DFT results

monoclinic Pt2HfSSe5 in Cm, isolated sheet, 1L nanosheet
functional: vdW-DF-C09
remark: doubtful
ionization energy: 5.58 eV

trigonal ScGe2SbS5 in P3m1, isolated sheet, 1L nanosheet
functional: r²SCAN
remark: doubtful
ionization energy: 6.57 eV